Simulation summary

Q: What does DFT-PBEsol give for ZnMg3O4(11-20) surface [R-3m] (film thickness 4.5 Å)?
A: The surface formation energy is 2.25 J m-2.

Q: What does DFT (r2SCAN) give for the (110) surface of ZrTi3VN5 [I4mm] (4.3 Å film) (remark: doubtful: it includes the strain energy of another functional's geometry)?
A: The surface formation energy is 1.45 J m-2.

Task: estimate the DFT (LDA) result for CaKCO3F(11-20) surface [P-6m2] (film thickness 5.2 Å) (remark: doubtful: it includes the strain energy of another functional's geometry).
Answer: surface formation energy 0.63 J m-2

Task: estimate the MACE-MPA-0 (machine-learned potential) result for SnCdSb2(11-20) surface [R3m] (film thickness 4.7 Å).
Answer: surface formation energy 0.28 J m-2

Task: estimate the DFT-PBEsol result for hexagonal cadmium telluride(11-20) surface (film thickness 4.7 Å) (remark: doubtful: it includes the strain energy of another functional's geometry).
Answer: surface formation energy 0.22 J m-2

Task: estimate the PW91 result for aluminum arsenide(110) surface (film thickness 6.1 Å) (remark: doubtful: it includes the strain energy of another functional's geometry).
Answer: surface formation energy 0.77 J m-2

Task: estimate the DFT-PBEsol result for MnNbBaAs2(100) surface [I-4m2] (film thickness 4.0 Å).
Answer: surface formation energy 1.20 J m-2

Task: estimate the PET-OMat-S (machine-learned potential) result for FeSi-type cobalt monosilicide(001) surface (film thickness 4.4 Å).
Answer: surface formation energy 1.92 J m-2

Q: What does DFT-PBEsol give for the (100) surface of CuSe2 [Pnnm] (7.5 Å film)?
A: The surface formation energy is 0.58 J m-2.

Task: estimate the PET-OMat-S+D3(BJ) (machine-learned potential) result for NiPtTi2Si2(010) surface [Pmc21] (film thickness 7.2 Å).
Answer: surface formation energy 2.99 J m-2

Task: estimate the DFT-PBE result for tantala(010) surface [Cmmm] (film thickness 6.6 Å).
Answer: surface formation energy 0.64 J m-2

Q: What does SevenNet-0 (machine-learned potential) give for CoRu(11-20) surface [R-3m] (film thickness 7.7 Å) (remark: not the ground state)?
A: The surface formation energy is 2.71 J m-2.

Q: What does PET-OMat-S (machine-learned potential) give for the (11-20) surface of SnGe2SeTe2 [P3m1] (8.4 Å film)?
A: The surface formation energy is 0.20 J m-2.

Task: estimate the DFT-PBE result for PtVSi(110) surface [F-43m] (film thickness 10.3 Å) (remark: doubtful).
Answer: surface formation energy 1.67 J m-2

Q: What does rigid-ion Morse (force field) give for the (10-10) surface of Mg2ZnO3 [P-3m1] (5.2 Å film)?
A: The surface formation energy is 2.55 J m-2.

Q: What does MACE-MPA-0 (machine-learned potential) give for B2 HgLa(110) surface (film thickness 8.3 Å)?
A: The surface formation energy is 0.64 J m-2.